DFT results

SnSiO₄ in Pmn2₁ by GW (G0W0@PBE) => calculated band gap 3.99 eV
ZrMoN₂ in P4/mmm by DFT (PBEsol) => calculated band gap 0.00 eV
Cd₃SSeTe in P3m1 by SCAN (remark: doubtful: the cell may not be fully relaxed) => calculated band gap 0.29 eV
K₂TaNbO₆ in R3m, external pressure of 4 GPa by DFT (PBEsol) => calculated band gap 1.94 eV; vs expt.: KTa0.5Nb0.5O3 (alloy) at ambient pressure: band gap = 3.6 eV